Computed values

HI adsorbed on bare Co(0001), coverage 1.19 per nm², intact by rev-vdW-DF2 (remark: at best metastable, as a reacted form is lower in r2SCAN+rVV10) → minimum I-Co distance between adsorbate I and surface Co 2.66 Å
HI on the bare CoSi2(111) surface, terminated by a complete Si-Co-Si trilayer, coverage 0.91 per nm², intact by rev-vdW-DF2 (remark: at best metastable, as a reacted form is lower in r2SCAN+rVV10) → minimum I-Co distance between adsorbate I and surface Co 2.63 Å
SiH2I2 adsorbate on the Co/Si-terminated CoSi(100) facet by rev-vdW-DF2 (remark: an adsorbate has partly split; some starts fell apart, so it may be short-lived) → nearest surface Co distance from adsorbate I 2.60 Å, nearest surface Co distance from adsorbate Si 2.16 Å, d_min(Si_ads-Si_surf) 2.64 Å, nearest surface Co distance from adsorbate H 1.52 Å, nearest surface Si distance from adsorbate I 3.00 Å, longest iodine-silicon bond length in the adsorbate 3.06 Å